Simulation summary

the reaction RuO(MeCp)* → Ru(MeCp)* + O* on Ru(0001) was studied in optB88-vdW//rev-vdW-DF2 (remark: the same calculation in rev-vdW-DF2 missed its lab check), where its activation barrier relative to the adsorbed reactant equals 0.15 eV.